DFT results

Compound	System	Theory	Remark	Length of the newly formed Si–O bond in the product [Å]	Length of the newly formed O–H bond in the product [Å]
amorphous SiO2 with 1.4 free OH per nm²	etch step (*O)2Si(OH)2 + H2O(g) + H2O(g) → (*O)Si(OH)3 + *OH + H2O(g) (H2O breaking the Si-O back bond, with a second H2O as the proton's relay; once the site has reacted with 1 H2O), at the Si that starts bonded to O at 1.61, O at 1.62, O at 1.63 and O at 1.63 Å, whose 1.63 Å bond breaks, 1.45 nm² cell	r²SCAN+rVV10	one patch of a glass that a learned potential made; one site of one small amorphous model; the surface is metastable, as it has a lower form	1.63	0.97